[HSE06] YBiSe (P4/nmm) (remark: doubtful): computed lowest direct band-gap energy E_dir = 0.582 eV
[PBEsol] α-YSF (P4/nmm), (100) surface, 9.3 Å film: ionization energy = 5.49 eV
[optB88-vdW] RuCoNiCu₂Al₅ (Amm2) (remark: doubtful: it includes the strain energy of another functional's geometry): ΔE_f = -0.49 eV per atom
[r2SCAN] Cs₂TeCl₄Br₂ (I4/mmm): ΔE_f = -1.48 eV per atom
[rev-vdW-DF2] PbCdSn2Te4 (C2/m), (010) surface, 8.8 Å film: computed band-gap energy = 0.49 eV
[r2SCAN] V3WRu2, (010) film, about 13 Å thick ({110} on the underlying cubic axes), with Co for the outermost Ru: electronic density of states near the Fermi level (within about 0.2 eV) = 0.655 states/eV per atom
[PBEsol] Pd4NiIn5 (P4/mmm): ΔE_f = -0.44 eV per atom
[PBEsol] ordered Si₁.₅Ge₀.₅C (Pmn2₁), (100)-oriented surface, 9.3 Å film: specific surface energy = 1.75 J m⁻²
[PBEsol] intermetallic SrFe₂In₃ (Cmcm), copper dopant on an iron site, 1 in 8 (remark: not the ground state): electronic density of states near the Fermi level (within about 0.4 eV) = 0.830 states/eV per atom, spin polarization ratio near the Fermi energy = -44.19 %, net spin magnetic moment per cell = 14.28 μ_B, highest spin magnetic moment among all atomic sites = 2.319 μ_B
[PBEsol] intermetallic Au₃In₂Bi₂ (C2/m), (110)-oriented surface, 12.2 Å film (remark: doubtful: the cells may differ in a second way, such as a distortion that only some of them made, so their differences needn't come from the stated change): work function φ = 4.10 eV
[SCAN] gallium aluminum nitride Ga₆AlN₇ (R3m) (remark: doubtful: it includes the strain energy of another functional's geometry): ΔE_f = -0.77 eV per atom
[r2SCAN] intermetallic V₃MnIr₄ (Cmmm), cobalt dopant on an iridium site (site 2 of 2), 1 in 16 (remark: doubtful): electronic density of states near the Fermi level (within about 0.4 eV) = 0.719 states/eV per atom, spin polarization ratio near the Fermi energy = -23.25 %, net spin magnetic moment per cell = 2.333 μ_B, highest spin magnetic moment among all atomic sites = 3.344 μ_B
[r2SCAN] In₄GaAlN₃As₃ (Cm): mean nearest-neighbour distance of Ga = 1.949 Å, mean nearest-neighbour distance of In = 2.268 Å
[r2SCAN+SOC] intermetallic Sc₄IrPt₂Zn (R3̄m), magnesium dopant on a scandium site (8-fold site), 1 in 16 (remark: doubtful: it includes the strain energy of another functional's geometry): energy of substitution = 0.67 eV
[PBEsol] ordered Mg₀.₂₅Cd₀.₇₅Se₀.₇₅Te₀.₂₅ (P3m1): volume per atom = 29.2 Å³ per atom
[PBEsol] titanium silicide TiSi (Cmmm), (100)-oriented surface, 5.4 Å film: specific surface energy = 1.81 J m⁻²